Computed values

We ran r2SCAN+rVV10 on the W_Mo defect in Mo2RhCo (P4/mmm) (1 out of 16) and found that its substitution energy E_sub is 0.0 eV. We ran WC on the Re_W defect in WAlO4 (Cmmm) (1 out of 4) (remark: doubtful: it includes the strain energy of another functional's geometry) and found that its substitution energy E_sub is 1.3 eV. When the Pt_Pd defect in VPd2Ag (P4/mmm) (1 out of 16) is calculated with DFT-HSE06, the substitution energy E_sub is -0.5 eV. When the Ta_V defect in 211 MAX phase V2AlC (1 out of 16) is calculated with r2SCAN+SOC (remark: doubtful: it includes the strain energy of another functional's geometry), the substitution energy E_sub is 0.3 eV. We ran MACE-MPA-0 (machine-learned potential) on the Lu_Sc defect (14-fold site) in Mg5Sc3 (Cmmm) (1 out of 12) and found that its substitution energy E_sub is 0.0 eV. When the W_V defect in m-LaVO4 (1 out of 4) is calculated with DFT-r2SCAN, the substitution energy E_sub is 2.5 eV. We ran r2SCAN+rVV10 on the Ga_Pt defect in Sr2PtPd3 (R-3m) (1 out of 4) and found that its substitution energy E_sub is 0.1 eV. When Mo substituting for Ta in Tl3TaS4 (I-43m) (1 in 4) is calculated with DFT-PBEsol, the substitution energy E_sub is 2.1 eV. When the Ge_Si defect in SrZnSi (P63/mmc) (1 out of 8) is calculated with SOGGA (remark: doubtful: it includes the strain energy of another functional's geometry), the substitution energy E_sub is -0.3 eV. When Al substituting for Ge (site 1 of 2) in Ti2Ge (P31m) (1 in 9) is calculated with DFT-r2SCAN, the substitution energy E_sub is 1.7 eV. When the Bi_Te defect (next to 3 Cd and 1 Hg) in Cd5HgSe4Te2 (Cm) (1 out of 6) is calculated with r2SCAN+D3(BJ) (remark: doubtful), the substitution energy E_sub is 1.9 eV. When Pt substituting for Si in TaSi2 (P3212) (1 in 18) is calculated with WC (remark: doubtful: it includes the strain energy of another functional's geometry), the substitution energy E_sub is 0.7 eV.